| crystal | case | theory | remark | lowest principal elastic dipole moment at charge +1 and E_F = E_v (positive sign: defect expands the lattice) [eV] | intermediate principal double-force moment of the defect (elastic dipole, positive = expansive), charge +1, Fermi level at the top of the valence band [eV] | elastic dipole tensor, max. principal value (q = +1, E_F at VBM, > 0 for expansion) [eV] |
|---|---|---|---|---|---|---|
| B4 ZnO | Cu in an interstitial position, at the global minimum of its migration energy profile | PBEsol | a rival form or path lies close; not checked against measurements | 12.9 | 13.9 | 17.3 |